We ran DFT-LDA on Ga₂AlNAs₂ (100) (I-4m2, tetragonal) (d_slab = 3.7 Å) and found that its ionisation energy is 4.9 eV.
We ran r2SCAN+D3(BJ) on a free-standing 2D crystal of SnZnSe₂ (R3m, rhombohedral) (1 monolayer) (remark: doubtful) and found that its ionisation energy is 6.4 eV.